{"formula": "HNMe2 adsorbed on α-cristobalite SiO2(101) with 4.9 F per nm²", "case": "coverage 0.61 per nm², intact", "xc": "ωB97M-V//r2SCAN+rVV10", "remark": "not checked against measurements", "E_ads (negative for stable adsorption) [eV]": -0.70}